DFT results

cubic In2O3, fluorine interstitial, charge 0, spin 1/2, about C1 symmetry, nucleus: O with 4 In at 2.14 to 2.23 Å, 2.67 Å from the atom with the most spin
functional: r2SCAN on HSE06 geometries
CQ(¹⁷O): 0.56 MHz
net spin within the atom's Voronoi cell: 0.084 electrons

baddeleyite-type HfO2, substitutional chromium impurity at the hafnium site, charge +1, spin 1/2, about C1 symmetry, nucleus: O with 1 Cr at 2.08 Å and 3 Hf at 2.17 to 2.44 Å, 2.08 Å from the atom with the most spin
functional: r2SCAN on HSE06 geometries
CQ(¹⁷O): -3.34 MHz
net spin within the atom's Voronoi cell: -0.003 electrons

α-Al2O3 (space group R-3c), interstitial Fe, charge -1, spin 1/2, about C1 symmetry, nucleus: O with 3 Al at 1.73 to 1.87 Å, 2.77 Å from the atom with the most spin
functional: DD-PBE0 on HSE06 geometries
remark: this charge is never the stable one; the sign means little, as η is near 1
CQ(¹⁷O): 1.86 MHz

ZnGaInO4 (space group No. 10), complex of a substitutional aluminum impurity at the gallium site and interstitial oxygen, Ga and Zn ordered in rows, charge +1, spin 1/2, about Cs symmetry, nucleus: O with 1 O at 1.31 Å, 1 Al at 1.95 Å and 1 In at 2.36 Å, part of the defect and with the most spin
functional: PBEsol on HSE06 geometries
remark: the sign means little, as η is near 1
CQ(¹⁷O): -13.2 MHz

alpha-quartz SiO2 (space group No. 154), substitutional iron impurity at the silicon site, charge 0, spin 2, about C2 symmetry, nucleus: O with 1 Si at 1.62 Å and 1 Fe at 1.76 Å, 1.76 Å from the atom with the most spin, mean of 2 alike
functional: r2SCAN on HSE06 geometries
CQ(¹⁷O): -4.24 MHz
net spin within the atom's Voronoi cell: 0.159 electrons

zincite (ZnO), complex of a substitutional copper impurity at the zinc site and a missing oxygen atom, charge +2, spin 1/2, about Cs symmetry, nucleus: O with 4 Zn at 1.97 to 1.98 Å, 5.07 Å from the atom with the most spin
functional: r2SCAN on HSE06 geometries
CQ(¹⁷O): -0.64 MHz
net spin within the atom's Voronoi cell: 0.008 electrons

ordered Hf0.5Zr0.5O2 (space group No. 7), substitutional gallium impurity at the hafnium site, polar orthorhombic phase, Hf and Zr in alternate (001) planes, charge -2, spin 1/2, about C1 symmetry, nucleus: O with 1 Ga at 1.96 Å, 1 Hf at 2.07 Å and 1 Zr at 2.09 Å, 1.96 Å from the atom with the most spin
functional: PBEsol on HSE06 geometries
remark: this charge is never the stable one; the sign means little, as η is near 1
CQ(¹⁷O): -2.55 MHz

monoclinic ZrO2 (space group No. 14), substitutional nitrogen impurity at the oxygen site, charge +2, spin 1/2, on the O site with 3 Zr at a mean 2.09 Å, about C1 symmetry, nucleus: O with 3 Zr at 2.07 to 2.18 Å, 2.63 Å from the atom with the most spin
functional: PBEsol on HSE06 geometries
remark: the sign means little, as η is near 1
CQ(¹⁷O): 0.44 MHz